Calculated properties

Crystal & Space group & Theory & Result \\
\hline
CaCu3Cr2Sb2O12 & Pn-3 & r2SCAN+U & J_s 0.17 T \\
Li2FeSi4O10 & P-1 & r2SCAN+U & J_s 0.23 T \\
Mg2InUS6 & R3 & r2SCAN & J_s 0.053 T \\
Ba2AmSnO6 & Fm-3m & r2SCAN & J_s 0.38 T \\
MnPa6Cl15 & Fmm2 & r2SCAN+U+rVV10 & J_s 0.036 T \\
Sr2UMoO6 & P21/c & r2SCAN+U & J_s 0.32 T \\
Pd4Cu & I4/mmm & r2SCAN & J_s 0.18 T; degree of spin polarisation at the Fermi energy -63 % \\
Cr5(PO4)4 & P-1 & r2SCAN+U & J_s 0.16 T \\
KPuVBr6 & P-31c & r2SCAN+U+rVV10 & J_s 0.31 T \\
YMg2Ni9 & R-3m & r2SCAN & J_s 0.24 T; degree of spin polarisation at the Fermi energy -49 % \\
NbNi14Cu & P4/mmm & r2SCAN & J_s 0.48 T; degree of spin polarisation at the Fermi energy -69 % \\
Cu2MnInSe4 & I-42m & r2SCAN & J_s 0.25 T; degree of spin polarisation at the Fermi energy 100 % \\
Tl2HgPaI6 & R3 & r2SCAN+rVV10 & J_s 0.025 T \\
Fe2CoPd3 & Cmmm & r2SCAN & J_s 1.37 T; degree of spin polarisation at the Fermi energy -63 % \\
InTiF4 & C2/c & r2SCAN+U & J_s 0.13 T \\
EuCO2Cl & C2/m & r2SCAN & J_s 1.05 T \\
RbAlCrF6 & Imma & r2SCAN+U & J_s 0.36 T \\
Be2FeF6 & C2/c & r2SCAN+U & J_s 0.45 T \\
KAu2O4 & I41/a & r2SCAN & J_s 0.11 T; degree of spin polarisation at the Fermi energy -100 % \\
Fr3CrF7 & Pbam & r2SCAN+U & J_s 0.10 T \\
La3Sc2Ge3 & P63/mcm & r2SCAN & J_s 0.15 T; degree of spin polarisation at the Fermi energy 51 % \\
Na4PaU3N8 & R-3m & r2SCAN & J_s 0.048 T \\
Na5EuTaP4 & Cc & r2SCAN & J_s 0.30 T \\
Co5RhPt6 & Immm & r2SCAN & J_s 0.97 T; degree of spin polarisation at the Fermi energy -31 % \\
Tl2CeU2Se6 & C2/m & r2SCAN+rVV10 & J_s 0.20 T; degree of spin polarisation at the Fermi energy 100 % \\
CuFe2Ti3(PO4)6 & P1 & r2SCAN+U & J_s 0.19 T \\
Ra3Sc2AmO9 & P-3m1 & r2SCAN & J_s 0.15 T \\
Sc2CoCu2 & I4/mmm & r2SCAN & J_s 0.050 T; degree of spin polarisation at the Fermi energy 16 % \\
MgTi8O16 & P1 & r2SCAN+U & J_s 0.085 T \\
Pa2I8Cl & C2/m & r2SCAN+rVV10 & J_s 0.021 T \\
Tl3MgPu2S6 & C2/m & r2SCAN+rVV10 & J_s 0.35 T; degree of spin polarisation at the Fermi energy 100 % \\
MnNb3Se6 & P6322 & r2SCAN & J_s 0.24 T; degree of spin polarisation at the Fermi energy 44 % \\